Within r2SCAN, monoclinic ScGaTi$_2$NbSbO$_{12}$ [Cm, No. 8] is found to have an electronic part of the relative permittivity (ε$_{el}$) of 5.21, a wavenumber of the lowest optical phonon at the Γ point of 102 cm⁻¹ and a maximum zone-center phonon frequency with LO-TO splitting of 842 cm⁻¹.
orthorhombic TiNb$_2$B [Cmcm, No. 63] was studied in r2SCAN, where its volume equals 14 Å³ per atom.
Within PBEsol, tetragonal Ni$_3$H$_2$Se [P4/nmm, No. 129] is found to have a shear modulus μ of 37 GPa and a Young's modulus of 92 GPa.
Within r²SCAN+U, CuCoO$_2$ delafossite (temperature: 300) is found to have a lattice thermal conductivity along the c axis at 300 K (BTE, r2SCAN+U) of 114.50 W m-1 K-1.
monoclinic BiSbAsTe$_3$SI [Pm, No. 6] was studied in HSE06 with spin-orbit coupling, where its coefficient of the k-linear term in the conduction-band-edge spin splitting calculated with HSE06 equals 1.25 eV Å, its overall single-axis fraction of the CBM spin texture (HSE06) equals 52 %, its offset of the smallest direct gap above the band gap from the HSE06 hybrid functional with spin-orbit interaction equals 0.00 eV, its overall uniaxial spin fraction at the valence band maximum in HSE06 equals 57 %, its valley splitting energy at the top of the valence band with the HSE06 hybrid functional equals 0.000 meV and its relative weight of the Rashba component in the HSE06 conduction-band-edge spin texture equals 99 %.
Within r²SCAN+rVV10, HgS [Pnma] (temperature: 900, phases: crystal) is found to have a crystal volume V at T = 900 K from ab initio MD of 25.84 Å³ per atom.
Within r²SCAN+rVV10, monoclinic Ba$_2$LaAg$_5$Se$_6$(31$\bar{1}$) [C2/m, No. 12] is found to have an ionization potential of 4.8 eV.
Within r2SCAN, BaAl12O19 [P63mc] is found to have a shear modulus μ of 128 GPa and a Young's modulus of 318 GPa.
Na3CuSn2Ge2 [Pmmn] was studied in HSE06, where its calculated band gap equals 0.4 eV.
orthorhombic Ba$_2$AgF$_8$(001) [Immm, No. 71] was studied in r2SCAN (remark: perhaps lowered by a distortion), where its surface energy per unit area equals 0.4 J m⁻².
Within HSE06, Zn2Ge3O8 [P4332] is found to have a calculated band gap of 4.6 eV.
Within r2SCAN, Y6Zr3W3N16 [Pm] is found to have a volume of 15 Å³ per atom.
La3Cu3Bi4 [I-43d] (temperature: 900, bands: hse06, carriers: holes, doping: 19) was studied in phonons at Γ and the response to a field (r²SCAN), where its static dielectric constant used in AMSET equals 31.3 and its effective polar phonon frequency in energy units equals 14 meV.
B2 MnNi(111) [Pm$\bar{3}$m, No. 221] was studied in r2SCAN, where its surface energy per unit area equals 2.3 J m⁻².
The (21-31) surface of TlNbI3Br3 [R3] was studied in r²SCAN+rVV10, where its surface energy per unit area equals 0.2 J m⁻².
Within r2SCAN, rhombohedral Zn$_2$SiS$_2$ [R3m, No. 160] is found to have a formation enthalpy of -0.7 eV per atom.